Calculated properties

crystal, system, method, remark, ¹⁷O QCC (C_Q) [MHz], EFG asymmetry parameter η
amorphous InGaZnO4 (a-InGaZnO4), "O atom (bonded to 1 In and 2 Ga; 2.84 Å from the defect) at an O vacancy holding two H (charge 0; as two H on metals; the missing O was bonded to 1 Ga and 3 Zn; nearest metals Zn at 1.7 Å, Zn at 1.9 Å, Zn at 2.5 Å, Ga at 3.1 Å and In at 3.4 Å)", DFT (r2SCAN), such values missed their lab check; a learned potential made the glass, 5.74, 0.77